Calculations on an In atom (bonded to 5 O at 2.08 to 2.24 Å) in amorphous InGaZnO4 cooled from the melt at 3 K/ps (defect-free, quenched sample 1) with LAK on r2SCAN geometries (remark: such values missed their lab check, which had only other elements; a learned potential made the glass) yield a ¹¹⁵In NQCC (C_Q) of 398 MHz.